First-principles data

Formula, Symmetry, Theory, Volume [Å3/atom]
trigonal ZrSSe, "P3m1, No. 156", r²SCAN+D3(BJ), 24.1
cubic PtTiSi, "F-43m, No. 216", DFT-LDA, 16.3
CaB2S4, Cccm, DFT (r2SCAN), 18.0
rhombohedral InSr2KBr6, "R3, No. 146", hybrid DFT (HSE06), 39.6